Calculated properties

CaAgZnAl2 (space group Imm2) by BLYP -> density of electronic states g(E) within roughly 0.2 eV on either side of the Fermi level 0.468 states/eV per atom
WPt (space group Pmma) by TM (remark: doubtful: the average over energy may be far from the value at the Fermi level itself, and can even change the other way) -> density of electronic states g(E) within roughly 0.2 eV on either side of the Fermi level 0.639 states/eV per atom
Cu3Ni (space group Pm-3m, #221) by DFT (PBEsol) -> density of electronic states g(E) within roughly 0.2 eV on either side of the Fermi level 0.538 states/eV per atom, average vF 4.310 10⁵ m/s
Hf2ZrN (space group Cmmm), +1.2% uniaxial strain along [010] by DFT (PBEsol) -> density of electronic states g(E) within roughly 0.2 eV on either side of the Fermi level 0.456 states/eV per atom, average vF 3.849 10⁵ m/s, elastic strain energy 1.491 meV per atom, σ (uniaxial, tension positive) 2.351 GPa
TaNb3Ni2 (space group Amm2), -0.8% biaxial strain in the (100) plane by HISS -> density of electronic states g(E) within roughly 0.2 eV on either side of the Fermi level 0.599 states/eV per atom, elastic strain energy 1.092 meV per atom, average in-plane normal stress (+ tensile, − compressive) -1.444 GPa
CuRhMg4 (space group I422, #97) by DFT-LDA -> density of electronic states g(E) within roughly 0.2 eV on either side of the Fermi level 0.243 states/eV per atom
NiPtCo4 (space group P6/mmm, #191), external pressure of 3 GPa by DFT-LDA -> density of electronic states g(E) within roughly 0.2 eV on either side of the Fermi level 1.199 states/eV per atom, spin polarisation near the Fermi level -76.92 %, largest local spin magnetic moment μ_spin 1.701 μB
Mg2Ti4CN (space group P-3m1) by DFT-LDA -> density of electronic states g(E) within roughly 0.2 eV on either side of the Fermi level 0.742 states/eV per atom
1T-TaSe2 (space group P-3m1) by r2SCAN+rVV10 -> density of electronic states g(E) within roughly 0.2 eV on either side of the Fermi level 0.517 states/eV per atom, average vF 5.238 10⁵ m/s
PbGe (space group P3m1) by vdW-DF3-opt1 -> density of electronic states g(E) within roughly 0.2 eV on either side of the Fermi level 0.440 states/eV per atom
Ni3ZrSi2 (space group P6/mmm, #191) by AM05 -> density of electronic states g(E) within roughly 0.2 eV on either side of the Fermi level 1.126 states/eV per atom, largest local spin magnetic moment μ_spin 0.000 μB
Co3ScB2 (space group P6/mmm, #191), uniaxially strained by +2% along [11-20] by r2SCAN+rVV10 -> density of electronic states g(E) within roughly 0.2 eV on either side of the Fermi level 0.506 states/eV per atom, elastic strain energy 3.694 meV per atom, σ (uniaxial, tension positive) 5.889 GPa
CoFI (space group P2_1/m, #11) by PBEsol+SOC -> density of electronic states g(E) within roughly 0.2 eV on either side of the Fermi level 0.917 states/eV per atom, largest local spin magnetic moment μ_spin 2.454 μB, largest orbital moment magnitude on any atom 0.201 μB
1T-hafnium(IV) telluride (space group P-3m1, #164), external pressure of 1 GPa by rev-vdW-DF2 -> density of electronic states g(E) within roughly 0.2 eV on either side of the Fermi level 0.229 states/eV per atom, average vF 4.145 10⁵ m/s
InAg2 (space group R3m, #160) by LDA (VWN) -> density of electronic states g(E) within roughly 0.2 eV on either side of the Fermi level 0.328 states/eV per atom
Ga2In2Sb3As (space group P3m1, #156), under biaxial strain of +3% in the (0001) plane, other dimensions fixed by DFT-LDA -> density of electronic states g(E) within roughly 0.2 eV on either side of the Fermi level 0.092 states/eV per atom, elastic strain energy 18.62 meV per atom, average in-plane normal stress (+ tensile, − compressive) 3.162 GPa